{"compound": "B2 TiOs", "space_group": "Pm-3m", "system": "(110) surface", "method": "RPBE", "remark": "on (110), next to Os and Ti", "energy of O2's fragments side by side in RPBE [eV]": -6.80}